Calculated properties

With PBEsol, we obtain for Ge_P (site 3 of 4) in ordered InP₀.₈As₀.₂ (Cm) (1 out of 12) (remark: doubtful) a substitution energy of 1.23 eV.

With PET-OMat-S (machine-learned potential), we obtain for Ni_Cu in cubic Laves phase MgCu₂ (1 out of 16) a substitution energy of -0.09 eV.

With AM05, we obtain for W_V in cubic Laves phase HfV₂ (1 out of 16) (remark: doubtful: it includes the strain energy of another functional's geometry) a substitution energy of -0.48 eV.

Calculations on Hg substituting for In in chalcopyrite CuInSe2 (I-42d) (1 in 8) with optB86b-vdW (remark: doubtful: it includes the strain energy of another functional's geometry) yield a substitution energy of 1.00 eV.

With LDA, we obtain for Mn_Cr (7-fold site) in Cr₅Te₈ (C2/m) (1 out of 10) a substitution energy of 0.06 eV.

Calculations on Hg_In in Y₂Sc₂InN₅ (R3m) (1 out of 4) with PBEsol (remark: doubtful) yield a substitution energy of 3.12 eV.

Calculations on Ni_Li in LiFeAs (P4/nmm) (1 out of 8) with PBEsol yield a substitution energy of 0.99 eV.

With PET-OMat-S (machine-learned potential), we obtain for I_Te (3-fold site) in a sheet of GeBi₂Te₄ (1 out of 16) a substitution energy of -0.14 eV.

Calculations on Cd substituting for In in zinc-blende InP (F-43m) (1 in 16) with PBEsol (remark: doubtful) yield a substitution energy of 0.90 eV.

With PBE, we obtain for Al_Zn in ordered Mg₀.₅Zn₀.₅Se (P3m1) (1 out of 9) a substitution energy of 0.84 eV.

Calculations on Pb_Al (next to 4 Al and 10 Li) in Li₅Al₄ (P3̄m1) (1 out of 16) with PBE (remark: doubtful: it includes the strain energy of another functional's geometry) yield a substitution energy of 0.43 eV.

Calculations on Mg_Li in NaLiNb₂O₆ (R3) (1 out of 4) with PBEsol yield a substitution energy of -0.28 eV.

With MACE-MPA-0 (machine-learned potential), we obtain for As_C in lonsdaleite (C) (1 out of 48) a substitution energy of 6.63 eV.

Calculations on Bi_Te in a sheet of MoTe₂ (1 out of 24) with r2SCAN+rVV10 yield a substitution energy of 1.58 eV.

Calculations on Cd_In in ordered Sc₀.₇₅In₀.₂₅N (Pmmm) (1 out of 4) with PET-OMat-S (machine-learned potential) yield a substitution energy of 1.35 eV.

With AM05, we obtain for Ta_Nb in C15 NbCr₂ (1 out of 8) (remark: doubtful: it includes the strain energy of another functional's geometry) a substitution energy of -0.25 eV.

Calculations on Cl_P in NbAsP (C2/m) (1 out of 12) with PBE (remark: doubtful: it includes the strain energy of another functional's geometry) yield a substitution energy of 0.56 eV.

With PBEsol, we obtain for Ge_Al in InAlAsSb (R3m) (1 out of 7) a substitution energy of 1.17 eV.

Calculations on Ti_Sc in ScTaO₄ (C2/c) (1 out of 4) with PBE yield a substitution energy of 2.45 eV.

Calculations on Pb_Sb in A7 Sb (1 out of 32) with PBE yield a substitution energy of 0.11 eV.

Calculations on Zn_In in ordered In₀.₅Ga₀.₅N (P3m1) (1 out of 9) with PBE yield a substitution energy of 0.87 eV.

Calculations on Ga_Si (next to 6 Co, 1 Ir and 6 Si) in Co₃IrSi₄ (R3) (1 out of 16) with PBE yield a substitution energy of 0.48 eV.

With PET-OMAD-S (machine-learned potential), we obtain for Sb substituting for Ge (site 2 of 7) in SiGe (Cm) (1 in 21) a substitution energy of 0.86 eV.

Calculations on Co_Si (site 6 of 8) in SnSi₂ (P3m1) (1 out of 32) with PBE (remark: doubtful: it includes the strain energy of another functional's geometry) yield a substitution energy of 1.17 eV.

Calculations on P substituting for O (site 1 of 6) in GaAl3O6 (Cm) (1 in 18) with LDA (remark: doubtful: it includes the strain energy of another functional's geometry) yield a substitution energy of 7.37 eV.

With rev-vdW-DF2, we obtain for Bi_Te (next to 3 Ti) in TiMoSe₂Te₂ (P3m1) (1 out of 8) a substitution energy of 0.76 eV.

With PBE, we obtain for Si substituting for As (site 5 of 5) in Ga2Al4PAs5 (P3m1) (1 in 15) (remark: doubtful: it includes the strain energy of another functional's geometry) a substitution energy of 2.10 eV.

Calculations on Zn_Al in Ti₄InAlC₂ (P6̄m2) (1 out of 4) with PBE+rVV10L (remark: doubtful: it includes the strain energy of another functional's geometry) yield a substitution energy of 0.72 eV.

Calculations on Cu_Ni (site 2 of 2) in ThNi (Pnma) (1 out of 16) with r2SCAN+rVV10 (remark: doubtful: it includes the strain energy of another functional's geometry) yield a substitution energy of 0.53 eV.

Calculations on Mn_Ti in δ-TiH₂ (1 out of 8) with r2SCAN yield a substitution energy of 1.36 eV.

With PBE+D3(BJ), we obtain for In_Cu in CuSnO₂ (P4mm) (1 out of 8) a substitution energy of -2.09 eV.

With PBE+D3(BJ), we obtain for Br_Cl in SiPCl (P1) (1 out of 10) a substitution energy of 0.35 eV.